Simulation summary

Crystal	Space group	Case	Functional	Energy of on-top CO relative to the most favourable alternative site in the random-phase approximation [eV]
hexagonal Ru3LuB2	P6/mmm, no. 191	(10-10) face	the study of adsorption in the RPA (on RPBE's orbitals and structures)	0.10
Co	Fm-3m	(111) surface, sites: 2	the study of adsorption in the RPA (on RPBE's orbitals and structures)	-0.25
cubic Rh3La	Pm-3m, no. 221	(111) face, sites: 2	the study of adsorption in the RPA (on RPBE's orbitals and structures)	0.31
hexagonal Ir2B	P6_3/mmc, no. 194	(0001) face	the study of adsorption in the RPA (on RPBE's orbitals and structures)	-0.58
cubic Zn4MoHf	F-43m, no. 216	(110) face, sites: 2	the study of adsorption in the RPA (on RPBE's orbitals and structures)	0.57
tetragonal Au2SrGe2	I4/mmm, no. 139	(112) face	the study of adsorption in the RPA (on RPBE's orbitals and structures)	-0.43
YV6Sn6	P6/mmm	(0001) surface	the study of adsorption in the RPA (on RPBE's orbitals and structures)	0.49
TmNiC2	Amm2	(111) surface	the study of adsorption in the RPA (on RPBE's orbitals and structures)	0.09